According to r2SCAN, the (01-12) surface of Hg3UO6 (R-3) has a γ_surf of 0.3 J m⁻².
According to r2SCAN, the (102) face of YNiC₂ (Amm2) (no spin) has a γ_surf of 1.7 J m⁻².
At the r2SCAN+rVV10 level, the (20-21) surface of Ti3Ru3AsP2 (P-62m) shows a γ_surf of 2.1 J m⁻².
According to r2SCAN, the (111) face of YMnFe₄ (F4̄3m) has a γ_surf of 1.7 J m⁻².
According to PBEsol, the (211) face of V₂CrFe (Fm3̄m) (no spin) has a γ_surf of 3.5 J m⁻².
According to r2SCAN, the (111) face of Cs₂HgZn₂GeTe₆ (C2/c) (remark: perhaps lowered by a distortion) has a γ_surf of 0.2 J m⁻².
According to r2SCAN, the (001) face of CdTi₂O₅ (Cmcm) has a γ_surf of 1.0 J m⁻².
According to r2SCAN+rVV10, the (011) face of Ba₁₆CuZn₃Ga₄N₁₆ (Pmmm) has a γ_surf of 0.7 J m⁻².
According to r2SCAN, the (110) face of ZrNi₂B₂C (I4/mmm) (no spin) has a γ_surf of 2.1 J m⁻².
According to PBEsol, the (211) face of BaPdS (P2₁3) has a γ_surf of 0.6 J m⁻².
According to r2SCAN, the (110) face of KV₄O₈ (I4/m) has a γ_surf of 0.7 J m⁻².
According to r2SCAN, the (401̄) face of Bi₃S₄Cl (C2/m) has a γ_surf of 0.1 J m⁻².
At the r2SCAN level, the (0001) face of AlRhO₃ (R3c) (remark: may be polar) shows a γ_surf of 1.9 J m⁻².
At the r2SCAN level, the (001) surface of Li2ScAlS4 (C2) shows a γ_surf of 0.5 J m⁻².
At the r2SCAN level, the (310) face of Sr₃Ca₂YAlSn₅O₁₈ (P2₁) shows a γ_surf of 1.4 J m⁻².
According to r2SCAN+rVV10, the (100) surface of InSn (P4/mmm) has a γ_surf of 0.5 J m⁻².
According to r2SCAN+U, the (111) face of kagome-staircase Ni₃V₂O₈ has a γ_surf of 1.1 J m⁻².
According to r2SCAN, the (001) face of Cu₃Ge₁₈O₃₂ (Pm) has a γ_surf of 0.1 J m⁻².
According to r2SCAN, the (201) face of CoF₂ (Pa3̄) has a γ_surf of 0.7 J m⁻².
At the PBEsol level, the (110) face of Ag₃In₈Ga (C2) shows a γ_surf of 0.7 J m⁻².
According to r2SCAN+rVV10, the (112̄3) face of Ba₂PtIn₂BiAs₂ (P3m1) has a γ_surf of 0.7 J m⁻².
According to r2SCAN+rVV10, the (010) face of AgGe₂P₃ (Cmc2₁) has a γ_surf of 0.7 J m⁻².
According to r2SCAN+rVV10, the (10-11) surface of Ag2Sn (P-3m1) has a γ_surf of 0.8 J m⁻².
According to r2SCAN, the (110) face of Ca₄GeN₄ (I4̄) has a γ_surf of 0.3 J m⁻².
According to PBEsol, the (010) surface of NiBeSi (Pnma) (no spin) has a γ_surf of 1.5 J m⁻².
According to r2SCAN, the (11-20) surface of CuScTe2 (P3m1) has a γ_surf of 0.5 J m⁻².
According to r2SCAN, the (110) face of Be₂Si₅N₈ (P4̄2m) has a γ_surf of 3.1 J m⁻².
According to r2SCAN, the (0001) face of AlSi₂As (R3m) (remark: may be polar) has a γ_surf of 1.2 J m⁻².
According to r2SCAN+rVV10, the (0001) face of OsPt₂ (P3̄m1) has a γ_surf of 2.1 J m⁻².
According to r2SCAN+rVV10, the (013) surface of Cs2BeSnTe4 (Fddd) has a γ_surf of 0.2 J m⁻².
According to r2SCAN, the (111) face of TaSbO₅ (Cc) (remark: may be polar) has a γ_surf of 1.3 J m⁻².
According to r2SCAN, the (010) surface of Hf2TaPt6 (Cmcm) has a γ_surf of 1.7 J m⁻².